Simulation summary

Compound; Space group; System; Method; Result
InZnAsTe; R3m, rhombohedral; -; r²SCAN+rVV10; atomic volume 28.2 Å^3/atom
SnGeS₄; I-4, tetragonal; -; hybrid DFT (HSE06); calculated electronic band gap 3.23 eV
Zr4CN3; R-3m; dilute P solute; DFT (r2SCAN); "solution energy of P -0.60 eV; heat of solution of phosphorus at its solubility limit 2.10 eV; volume change per P solute atom 10.1 Å3"
ZnMgSeS; P3m1, trigonal; Mo substituting for Mg; the study of a defect in HSE06 (with r²SCAN's lattice and size correction); "donor level below the CBM (HSE06) 0.98 eV; HSE06 acceptor ionisation energy of the defect, measured from the top of the valence band 2.16 eV; HSE06 trap depth of the deepest defect level, relative to the nearest band edge 0.98 eV"
SnLa₂O; I-42d, tetragonal; -; hybrid DFT (HSE06); calculated smallest direct band-gap energy Eg,dir 0.33 eV
Zn₄Hg₄Mg₇GeS₁₆; I-4, tetragonal; -; r²SCANh; formation energy -1.02 eV per atom
Lu₄Ra₃O₉; R-3, rhombohedral; -; DD-r²SCANH with spin-orbit coupling; calculated electronic band gap 5.61 eV
Mo₅Ta₆Ti; Cmmm, orthorhombic; -; DFT (r2SCAN); atomic volume 16.8 Å^3/atom
Zr₇GeO₁₆; P1, triclinic; -; DFT (r2SCAN); "ρ_calc 5.77 g/cm^3; energy relative to competing phases 47 meV per atom; atomisation energy per atom 7.17 eV per atom"
(100)-oriented Ru₂MgLa₂ surface; C2/c, monoclinic; -; DFT (r2SCAN); vacuum work function 2.65 eV
(001)-oriented molybdenum ditelluride surface; P2₁/m, monoclinic; -; r²SCAN+D4; γ_surf 0.15 J m⁻²
Hg3CdTe4; P-43m; (210) surface; DFT (r2SCAN); γ_surf 0.18 J m⁻²